| compound | space group | case | functional | remark | total magnetic moment per atom [μ_B/atom] |
|---|---|---|---|---|---|
| maricite NaMnPO4 | Pnma | -1.5% biaxial strain in the (100) plane, other dimensions held | GGA-PBEsol | not the ground state | 0.7 |